tetragonal Ag$_{2}$MgSiSe$_{4}$(001) surface in I-42m | r2SCAN (remark: may be polar) | γ$_{surf}$ 1.01 J m-2
Lu2NiAg in P4/mmm, (110) surface, no spin | r2SCAN | γ$_{surf}$ 1.20 J m-2
tetragonal FePt$_{2}$(102) surface in I4/mmm | r2SCAN | γ$_{surf}$ 1.96 J m-2
orthorhombic TaV$_{3}$C$_{2}$(031) surface in Imma | r2SCAN | γ$_{surf}$ 2.92 J m-2
hexagonal Al3Ag2Pr in P6/mmm, (10-10)-oriented surface | r2SCAN | γ$_{surf}$ 1.10 J m-2
Ba4CaMgSi8B4O28 in Cm, (010) surface | r2SCAN (remark: perhaps lowered by a distortion) | γ$_{surf}$ 1.19 J m-2
orthorhombic Sc$_{4}$CoGe$_{8}$(001) surface in Pmm2, no spin | PBEsol | γ$_{surf}$ 1.29 J m-2
HgZn2Te3 in Cc, (22-1) surface | r2SCAN | γ$_{surf}$ 0.33 J m-2
cubic LaGdAl$_{4}$(111) surface in F-43m | r2SCAN | γ$_{surf}$ 1.21 J m-2
rhombohedral Ca$_{3}$GeN$_{3}$(3-2-12) surface in R-3 | r2SCAN | γ$_{surf}$ 0.86 J m-2
rock-salt MnTe(211) surface in Fm-3m | r2SCAN (remark: perhaps lowered by a distortion) | γ$_{surf}$ 0.39 J m-2
tetragonal La$_{16}$SnSi$_{11}$(001) surface in P-4 | r2SCAN | γ$_{surf}$ 0.96 J m-2
hexagonal Sr$_{3}$AsP$_{2}$(11-20) surface in P-62m | r2SCAN | γ$_{surf}$ 0.72 J m-2
tetragonal Tb$_{2}$Pd$_{5}$Ge$_{2}$(112) surface in P4/mmm | r2SCAN | γ$_{surf}$ 1.36 J m-2
La3Lu2Ga3O12 in Ia-3d, (100) surface | r2SCAN (remark: may be polar) | γ$_{surf}$ 1.84 J m-2
tetragonal Tb$_{2}$MgGa$_{2}$(301) surface in P4/mbm | r2SCAN | γ$_{surf}$ 1.26 J m-2
tetragonal NdPtAl$_{3}$(110) surface in I4mm | r2SCAN | γ$_{surf}$ 1.52 J m-2
monoclinic AgZnPO$_{4}$(10-2) surface in P2$_{1}$/c | r2SCAN | γ$_{surf}$ 0.51 J m-2
Sillén-type BaBiO$_{2}$Br(010) surface | r2SCAN | γ$_{surf}$ 0.30 J m-2
triclinic Ag$_{8}$BiGa$_{7}$Se$_{8}$S$_{8}$(1-21) surface in P1 | r2SCAN | γ$_{surf}$ 0.34 J m-2
NaCl-type ZnS(331) surface | r2SCAN (remark: perhaps lowered by a distortion) | γ$_{surf}$ 0.32 J m-2
tetragonal InSn$_{2}$Bi(001) surface in I-42d | r2SCAN+rVV10 (remark: perhaps lowered by a distortion) | γ$_{surf}$ 0.53 J m-2
orthorhombic CaPd$_{4}$P$_{3}$(013) surface in Pnma | r2SCAN | γ$_{surf}$ 0.78 J m-2
trigonal PbSb$_{4}$Te$_{7}$(10-13) surface in P-3m1 | r2SCAN+rVV10 | γ$_{surf}$ 0.37 J m-2